First-principles data

When Ta interstitial at the perfect 60° dislocation in elemental silicon (Si) [#227] (Burgers vector 1/2⟨110⟩, line along ⟨110⟩, glide plane (111), core structure: glide set, with a 5/7 ring and its core atoms paired along the line, one defect per 15.4 Å of line) is calculated with r2SCAN meta-GGA (remark: this method missed its lab check; the clean dislocation would itself be charged), the binding energy to the dislocation (positive = attractive) for a mid-gap Fermi level, charge state +1 at the core and 0 in the bulk is 0.79 eV.
We ran dielectric-dependent r2SCAN hybrid on r2SCAN geometries on Na_i at the 30° C-core Shockley partial in carborundum (SiC) [#216] (Burgers vector 1/6⟨112⟩, line along ⟨110⟩, glide plane (111), core structure: glide set, with its core atoms paired along the line, one defect per 12.3 Å of line) (remark: the same calculation in r2SCAN missed its lab check in Si) and found that its defect–dislocation interaction energy at defect charge q = +1, with attraction counted as positive is 4.50 eV.
When Sb on P's site at the In core of the 30° Shockley partial in InP [F-43m] (Burgers vector 1/6⟨112⟩, line along ⟨110⟩, glide plane (111), core structure: glide set, with its core atoms paired along the line, one defect per 16.7 Å of line) is calculated with HSE06 on r2SCAN geometries (remark: the same calculation in r2SCAN missed its lab check in Si), the binding energy to the dislocation (positive = attractive) at a Fermi level 0.83 eV above the VBM is 0.35 eV and the binding energy to the dislocation (positive = attractive) at a Fermi level 1.33 eV above the VBM is 0.33 eV.
When Mn on Al's site at the As core of the 90° Shockley partial in AlAs [F-43m] (Burgers vector 1/6⟨112⟩, line along ⟨110⟩, glide plane (111), core structure: glide set, with the double-period reconstruction, one defect per 16.1 Å of line) is calculated with r2SCAN meta-GGA (remark: this method missed its lab check in Si; includes the potential of a charged line, which depends on the cell), the defect–dislocation interaction energy at defect charge q = -1, with attraction counted as positive is 0.81 eV.
When B substituting for Ga at the As core of a 90° Shockley partial in gallium monoarsenide (GaAs) [#216] (Burgers vector 1/6⟨112⟩, line along ⟨110⟩, glide plane (111), core structure: glide set, with the double-period reconstruction, one defect per 16.0 Å of line) is calculated with dielectric-dependent r2SCAN hybrid on r2SCAN geometries (remark: the same calculation in r2SCAN missed its lab check in Si), the defect–dislocation interaction energy at defect charge q = 0, with attraction counted as positive is 0.42 eV.